Computed values

Q: What does r2SCANh give for Hf<sub>3</sub>SeS<sub>4</sub>Te (P1) (remark: doubtful: it includes the strain energy of another functional's geometry)?
A: The mixing energy relative to Hf<sub>3</sub>Se<sub>5</sub>Te and Hf<sub>3</sub>S<sub>5</sub>Te in the R3 structure is -0.693 meV per atom.